Calculations on an In atom (with a share of the trapped electrons; neighbours O at 2.16, 2.23, 2.24, 2.31 and 2.34 Å; nearest metal In at 2.96 Å; 2.6 Å from the defect) at interstitial H (charge -1; as a hydroxyl; nearest metals Zn at 2.4 Å, Zn at 2.4 Å, In at 2.6 Å, In at 2.7 Å and In at 2.9 Å) in In-Ga-Zn oxide (amorphous, 3:1:2 metal atomic ratio) with r2SCAN ΔSCF (remark: not checked against measurements; a learned potential made the glass; the structure isn't a minimum in HSE06; it may ionize in a larger cell; metals trap two of the electrons, and in HSE06 such forms are almost never as stable as charge +1; includes a lasting rearrangement of the glass; without the cell's charged background, about 0.2 eV higher per unit of positive charge) yield an In 3d core-level binding energy shift relative to the In average in the defect-free film of -0.04 eV. Calculations on Pmn21-HfO2 (polar orthorhombic) as a freestanding (011) slab 5 cation layers thick (hkl for a 3.4 × 5.1 × 3.8 Å cell, ε_biax = +1.5%, bare) with one-shot HSE06 on r2SCAN+rVV10 orbitals and geometries (remark: not checked against measurements; the k-mesh can miss a band edge) yield an ionization potential (IP) on the positive-polarization side of 8.04 eV, an ionisation energy at the polarisation's negative face of 8.04 eV, a χ (P⁺ surface) of 2.12 eV, an electron affinity E_vac − EC on the side with negative bound polarization charge of 2.12 eV and a computed electronic band gap (counting any surface states) of 5.92 eV. Calculations on an O atom (bonded to 1 In, 1 Ga and 2 Zn; to 1 In, 1 Ga and 1 Zn without the defect; 3.47 Å from the defect) at an O vacancy holding two H (charge +2; as one H on metal and a hydroxyl; the missing O was bonded to 2 In and 2 Zn; nearest metals In at 2.0 Å, Zn at 2.5 Å, In at 2.8 Å, Zn at 3.1 Å and Zn at 3.5 Å) in In-Ga-Zn oxide (amorphous, 1:1:2 metal atomic ratio) with HSE06 on r2SCAN geometries (remark: such values missed their lab check; a learned potential made the glass) yield a ¹⁷O quadrupole coupling constant (C_Q) of -1.10 MHz. With HSE06 ΔSCF on r2SCAN geometries, we obtain for an O atom (of a hydroxyl; neighbours Zn at 2.06 Å (which has 4 O), In at 2.23 Å (6 O), In at 2.31 Å (6 O); H at 0.980 Å; 0.98 Å from the defect) at interstitial H (charge +1; as a hydroxyl; nearest metals In at 2.6 Å, Zn at 2.6 Å, In at 2.7 Å, In at 3.1 Å and In at 3.2 Å) in amorphous indium-zinc oxide (2:1 In:Zn) (remark: a learned potential made the glass; includes a lasting rearrangement of the glass; without the cell's charged background, about 0.2 eV higher per unit of positive charge) an O 1s core-level binding energy shift relative to the O average in the defect-free film of 1.43 eV. With LAK on r2SCAN geometries, we obtain for an O atom (neighbours Ga at 1.80 Å (which has 3 O), Ga at 2.01 Å (5 O), In at 2.11 Å (6 O); 2.75 Å from the defect) at an O vacancy (charge +1; the missing O was bonded to 2 In and 1 Ga; nearest metals Ga at 1.8 Å, In at 2.1 Å, In at 2.4 Å, In at 2.8 Å and Ga at 3.4 Å) in amorphous In-Ga-Zn oxide (In:Ga:Zn = 2:1:1) (remark: not checked against measurements; a learned potential made the glass; this form is never the stable one in HSE06) an isotropic hyperfine interaction constant of the ¹⁷O nucleus of -31.8 MHz, a principal ¹⁷O hyperfine coupling constant of smallest magnitude of -18.7 MHz, a principal value of A(¹⁷O) with the second-largest magnitude of -19.0 MHz and a ¹⁷O HFC tensor principal value of greatest magnitude of -57.7 MHz. Calculations on the reaction Mo(CH2CHCH2)Cp(CO)2* + O* → Mo(CH2CCH2)Cp(CO)2* + OH* on Mo(111) with optB88-vdW//rev-vdW-DF2 (remark: the same calculation in rev-vdW-DF2 missed its lab check) yield a transition-state energy relative to the separately adsorbed reactants of 0.92 eV. Calculations on La3Pt2 (space group R-3) (r2SCAN structure) with r2SCAN meta-GGA yield a G/A (ballistic) across (0001) of 0.287 ×10¹⁵ S/m², a G/A (ballistic) across (10-10) of 0.273 ×10¹⁵ S/m², a G/A (ballistic) across (11-20) of 0.275 ×10¹⁵ S/m² and a G/A (ballistic) across (10-11) of 0.273 ×10¹⁵ S/m². Calculations on the reaction Si3H8(g) → SiH(SiH3)2* + H* (dissociative adsorption) at the two atoms of one dimer (bare Si and bare Si) on (2×1)-reconstructed Si(001) slab with the remaining surface sites capped by Cl atoms (in-plane supercell area of 2.36 nm²) with HSE06-D3(BJ)//r2SCAN+rVV10 with a ωB97M-V cluster correction (remark: r2SCAN+rVV10 missed its lab check on barriers) yield a barrier height ΔE‡ referenced to the adsorbed reactant state of 0.39 eV, a transition-state energy relative to the separated reactants of -0.52 eV, a reverse barrier of 2.13 eV and an overall Ea (max. rise from any state to a later state) of 0.39 eV.